Calculated properties

Within PET-MAD-S 1.6 (machine-learned potential), LiCa2AgI6 [R3] is found to have a c44 of 9.84 GPa, a Poisson's ratio νH in the Hill approximation of 0.319, a polycrystalline longitudinal elastic wave velocity vl of 2.761 km/s, a polycrystalline transverse sound velocity of 1.425 km/s and a Debye temperature derived from elastic moduli of 143.9 K.
CdLaSn [P63/mmc] was studied in SevenNet-0 (machine-learned potential), where its c44 equals 11.80 GPa, its Poisson's ratio νH in the Hill approximation equals 0.394, its polycrystalline longitudinal elastic wave velocity vl equals 2.864 km/s, its polycrystalline transverse sound velocity equals 1.198 km/s and its Debye temperature derived from elastic moduli equals 131.4 K.
Within PET-OMAD-S (machine-learned potential), MgSn3S2Se2 [R-3m] is found to have a c44 of 41.59 GPa, a Poisson's ratio νH in the Hill approximation of 0.323, a polycrystalline longitudinal elastic wave velocity vl of 4.053 km/s, a polycrystalline transverse sound velocity of 2.072 km/s and a Debye temperature derived from elastic moduli of 241.6 K.
BaPtZn2Sn [I4mm] was studied in PET-OMat-S (machine-learned potential), where its c44 equals 17.77 GPa, its Poisson's ratio νH in the Hill approximation equals 0.370, its polycrystalline longitudinal elastic wave velocity vl equals 3.116 km/s, its polycrystalline transverse sound velocity equals 1.415 km/s and its Debye temperature derived from elastic moduli equals 164.5 K.
Within PET-OMAD-S (machine-learned potential), BaCd2AgSi [I4mm] is found to have a c44 of 31.41 GPa, a Poisson's ratio νH in the Hill approximation of 0.301, a polycrystalline longitudinal elastic wave velocity vl of 3.529 km/s, a polycrystalline transverse sound velocity of 1.881 km/s and a Debye temperature derived from elastic moduli of 217.4 K.
Within SevenNet-0 (machine-learned potential), CsCaCO3F [P-6m2] is found to have a c44 of 17.01 GPa, a Poisson's ratio νH in the Hill approximation of 0.333, a polycrystalline longitudinal elastic wave velocity vl of 4.431 km/s, a polycrystalline transverse sound velocity of 2.215 km/s and a Debye temperature derived from elastic moduli of 288.8 K.
Ti2MoAu [Fm-3m] was studied in HSE06, where its c44 equals 74.57 GPa, its Poisson's ratio νH in the Hill approximation equals 0.325, its polycrystalline longitudinal elastic wave velocity vl equals 5.276 km/s, its polycrystalline transverse sound velocity equals 2.687 km/s and its Debye temperature derived from elastic moduli equals 356.7 K.
Within MACE-MPA-0 (machine-learned potential), Ru2AgNi [P4mm] is found to have a c44 of 76.92 GPa, a Poisson's ratio νH in the Hill approximation of 0.288, a polycrystalline longitudinal elastic wave velocity vl of 4.921 km/s, a polycrystalline transverse sound velocity of 2.684 km/s and a Debye temperature derived from elastic moduli of 368.5 K.
Within PET-MAD-S 1.6 (machine-learned potential), Ga3Al2P2Bi3 [R3m] is found to have a c44 of 27.52 GPa, a Poisson's ratio νH in the Hill approximation of 0.264, a polycrystalline longitudinal elastic wave velocity vl of 3.960 km/s, a polycrystalline transverse sound velocity of 2.243 km/s and a Debye temperature derived from elastic moduli of 247.1 K.
Within PET-OMat-S+D3(BJ) (machine-learned potential), ordered Ga0.4Al0.6As [R3m] is found to have a c44 of 35.37 GPa, a Poisson's ratio νH in the Hill approximation of 0.262, an empirically estimated Vickers hardness of 6.031 GPa, a polycrystalline longitudinal elastic wave velocity vl of 5.349 km/s, a polycrystalline transverse sound velocity of 3.039 km/s and a Debye temperature derived from elastic moduli of 354.5 K.
ErRh2PtB [P4/mmm] was studied in PET-OMat-S (machine-learned potential), where its c44 equals 49.81 GPa, its Poisson's ratio νH in the Hill approximation equals 0.327, its polycrystalline longitudinal elastic wave velocity vl equals 4.720 km/s, its polycrystalline transverse sound velocity equals 2.394 km/s and its Debye temperature derived from elastic moduli equals 324.0 K.
HfGeN2O [I4mm] was studied in PBEsol, where its c44 equals 16.84 GPa and its Poisson's ratio νH in the Hill approximation equals 0.393.
Within PBEsol, Mg5HgO6 [P-6m2] is found to have a c44 of 54.67 GPa and a Poisson's ratio νH in the Hill approximation of 0.408.
Within SevenNet-0 (machine-learned potential), RbNa2TeF [P4/mmm] is found to have a c44 of 5.67 GPa, a Poisson's ratio νH in the Hill approximation of 0.312, a polycrystalline longitudinal elastic wave velocity vl of 3.376 km/s, a polycrystalline transverse sound velocity of 1.766 km/s and a Debye temperature derived from elastic moduli of 197.5 K.
BaB2C2 [I4/mcm] was studied in PBEsol, where its c44 equals 55.88 GPa, its Poisson's ratio νH in the Hill approximation equals 0.230, its polycrystalline longitudinal elastic wave velocity vl equals 7.125 km/s, its polycrystalline transverse sound velocity equals 4.220 km/s and its Debye temperature derived from elastic moduli equals 592.2 K.
InGa4BAs6 [P3m1] was studied in PBEsol, where its c44 equals 36.42 GPa, its Poisson's ratio νH in the Hill approximation equals 0.263, its empirically estimated Vickers hardness equals 6.050 GPa, its polycrystalline longitudinal elastic wave velocity vl equals 4.815 km/s, its polycrystalline transverse sound velocity equals 2.731 km/s and its Debye temperature derived from elastic moduli equals 322.6 K.
Within PET-OMat-S (machine-learned potential), BaIrRhC2 [I-4m2] is found to have a c44 of 15.06 GPa, a Poisson's ratio νH in the Hill approximation of 0.322, a polycrystalline longitudinal elastic wave velocity vl of 4.516 km/s, a polycrystalline transverse sound velocity of 2.314 km/s and a Debye temperature derived from elastic moduli of 302.4 K.
Ag2CuSbTe4 [I-42m] was studied in PET-OMAD-S (machine-learned potential), where its c44 equals 11.41 GPa, its Poisson's ratio νH in the Hill approximation equals 0.411, its polycrystalline longitudinal elastic wave velocity vl equals 3.082 km/s, its polycrystalline transverse sound velocity equals 1.197 km/s and its Debye temperature derived from elastic moduli equals 129.3 K.
Within PET-OMAD-S+D3(BJ) (machine-learned potential), ordered K0.5Na0.5ZnSb [P-3m1] is found to have a c44 of 16.22 GPa, a Poisson's ratio νH in the Hill approximation of 0.206, a polycrystalline longitudinal elastic wave velocity vl of 3.668 km/s, a polycrystalline transverse sound velocity of 2.232 km/s and a Debye temperature derived from elastic moduli of 249.1 K.
Sc2MnRu2Sn [P-3m1] was studied in MACE-MPA-0 (machine-learned potential), where its c44 equals 65.73 GPa, its Poisson's ratio νH in the Hill approximation equals 0.256, its polycrystalline longitudinal elastic wave velocity vl equals 5.396 km/s, its polycrystalline transverse sound velocity equals 3.089 km/s and its Debye temperature derived from elastic moduli equals 401.0 K.
Sr2PtAuN [P4/mmm] was studied in PET-OMat-S (machine-learned potential), where its c44 equals 20.17 GPa, its Poisson's ratio νH in the Hill approximation equals 0.308, its polycrystalline longitudinal elastic wave velocity vl equals 3.512 km/s, its polycrystalline transverse sound velocity equals 1.848 km/s and its Debye temperature derived from elastic moduli equals 216.8 K.
Y2CuGa [Fm-3m] was studied in r2SCAN, where its c44 equals 44.79 GPa, its Poisson's ratio νH in the Hill approximation equals 0.271, its polycrystalline longitudinal elastic wave velocity vl equals 4.642 km/s, its polycrystalline transverse sound velocity equals 2.601 km/s and its Debye temperature derived from elastic moduli equals 307.6 K.
ZrPtGa5 [P4/mmm] was studied in PET-OMat-S (machine-learned potential), where its c44 equals 31.16 GPa, its Poisson's ratio νH in the Hill approximation equals 0.353, its polycrystalline longitudinal elastic wave velocity vl equals 4.186 km/s, its polycrystalline transverse sound velocity equals 1.995 km/s and its Debye temperature derived from elastic moduli equals 255.5 K.
V2PdAuS4 [P-3m1] was studied in PET-MAD-S 1.6 (machine-learned potential), where its c44 equals 23.87 GPa, its Poisson's ratio νH in the Hill approximation equals 0.310, its polycrystalline longitudinal elastic wave velocity vl equals 5.201 km/s, its polycrystalline transverse sound velocity equals 2.728 km/s and its Debye temperature derived from elastic moduli equals 357.3 K.
Cd2Zn4S5Se [R3m] was studied in Stillinger-Weber (force field), where its c44 equals 29.50 GPa, its Poisson's ratio νH in the Hill approximation equals 0.309, its polycrystalline longitudinal elastic wave velocity vl equals 5.261 km/s, its polycrystalline transverse sound velocity equals 2.765 km/s and its Debye temperature derived from elastic moduli equals 329.4 K.
HfZrMoCu [P4mm] was studied in SevenNet-0 (machine-learned potential) (remark: doubtful: it relaxed to a cell whose proportions differ from the given one's by over 8%), where its c44 equals 13.83 GPa, its Poisson's ratio νH in the Hill approximation equals 0.424, its polycrystalline longitudinal elastic wave velocity vl equals 3.610 km/s, its polycrystalline transverse sound velocity equals 1.308 km/s and its Debye temperature derived from elastic moduli equals 168.1 K.
ZnSnBi2 [I-42d] was studied in PET-OMat-S (machine-learned potential), where its c44 equals 20.85 GPa, its Poisson's ratio νH in the Hill approximation equals 0.316, its polycrystalline longitudinal elastic wave velocity vl equals 2.802 km/s, its polycrystalline transverse sound velocity equals 1.453 km/s and its Debye temperature derived from elastic moduli equals 146.1 K.
Within PET-OMat-S (machine-learned potential), CsAlC2O6 [R-3] is found to have a c44 of 14.70 GPa, a Poisson's ratio νH in the Hill approximation of 0.282, a polycrystalline longitudinal elastic wave velocity vl of 5.357 km/s, a polycrystalline transverse sound velocity of 2.952 km/s and a Debye temperature derived from elastic moduli of 410.9 K.
CaCdOS [P63mc] was studied in MACE-MPA-0+D3(BJ) (machine-learned potential), where its c44 equals 25.93 GPa, its Poisson's ratio νH in the Hill approximation equals 0.320, its polycrystalline longitudinal elastic wave velocity vl equals 5.095 km/s, its polycrystalline transverse sound velocity equals 2.623 km/s and its Debye temperature derived from elastic moduli equals 325.5 K.
Within PET-OMAD-S (machine-learned potential), Cu3VO3Te [R3m] is found to have a c44 of 31.77 GPa, a Poisson's ratio νH in the Hill approximation of 0.301, a polycrystalline longitudinal elastic wave velocity vl of 3.887 km/s, a polycrystalline transverse sound velocity of 2.072 km/s and a Debye temperature derived from elastic moduli of 273.4 K.
Within EAM (force field), TiNiPd2 [P4/mmm] is found to have a c44 of 60.85 GPa, a Poisson's ratio νH in the Hill approximation of 0.365, a polycrystalline longitudinal elastic wave velocity vl of 4.577 km/s, a polycrystalline transverse sound velocity of 2.110 km/s and a Debye temperature derived from elastic moduli of 288.2 K.
Cu2P [Fm-3m] was studied in r2SCAN, where its c44 equals 56.90 GPa, its Poisson's ratio νH in the Hill approximation equals 0.332, its polycrystalline longitudinal elastic wave velocity vl equals 5.481 km/s, its polycrystalline transverse sound velocity equals 2.749 km/s and its Debye temperature derived from elastic moduli equals 385.9 K.